Ag-Au compound AgAu [R-3m] / EAM (force field) / atomic volume: 16.8 Å³/atom
Sr-Ni-Mg-Zn compound Sr2Ni4Mg3Zn3 [P6/mmm] / LAK / DOS within ~0.4 eV of EF: 0.493 states/eV per atom